Simulation summary

NaLi₂AlH₆ [#147] | DFT (r2SCAN) | crystallographic density Dx: 1.18 g cm⁻³ | E_coh per atom: 2.49 eV/atom
BiCdO2I [I4mm] | r2SCAN+D4 | crystallographic density Dx: 7.77 g cm⁻³
NiMnSbO₆ [#102] | DFT (r2SCAN) | crystallographic density Dx: 6.08 g cm⁻³ | E_coh per atom: 4.58 eV/atom | D(EF): 0.088 per eV per atom
CuFe(CN)₂ [#160] | DFT (r2SCAN) | crystallographic density Dx: 3.60 g cm⁻³ | energy above the convex hull of competing phases: 513 meV/atom | E_coh per atom: 5.10 eV/atom | D(EF): 0.23 per eV per atom
SrZnTl [#194] | DFT (r2SCAN) | crystallographic density Dx: 7.18 g cm⁻³ | energy above the convex hull of competing phases: 45 meV/atom | E_coh per atom: 2.14 eV/atom | D(EF): 0.48 per eV per atom
LuBr₃ [#194] | r2SCAN+D4 | crystallographic density Dx: 2.47 g cm⁻³ | energy above the convex hull of competing phases: 148 meV/atom; vs lab value: LuBr3 (rhombohedral, R-3): density 5.17 g/cm³
Ti₃In [#221] | DFT (r2SCAN) | crystallographic density Dx: 5.74 g cm⁻³ | E_coh per atom: 4.31 eV/atom | D(EF): 0.58 per eV per atom
EuSiH2 [Pnma] | DFT (r2SCAN) | crystallographic density Dx: 5.48 g cm⁻³ | energy above the convex hull of competing phases: 33 meV/atom | E_coh per atom: 3.36 eV/atom | D(EF): 0.13 per eV per atom
InTiReO₇ [#146] | DFT (r2SCAN) | crystallographic density Dx: 3.80 g cm⁻³ | energy above the convex hull of competing phases: 152 meV/atom | E_coh per atom: 5.52 eV/atom
PbBiO₂I [#63] | r2SCAN+rVV10 | crystallographic density Dx: 8.59 g cm⁻³ | E_coh per atom: 3.83 eV/atom
HfPdAu [P4/nmm] | DFT (r2SCAN) | crystallographic density Dx: 15.18 g cm⁻³ | E_coh per atom: 5.42 eV/atom | D(EF): 0.31 per eV per atom
Ta2V3Al [P63/mmc] | DFT (r2SCAN) | crystallographic density Dx: 9.98 g cm⁻³ | E_coh per atom: 5.77 eV/atom | D(EF): 1.06 per eV per atom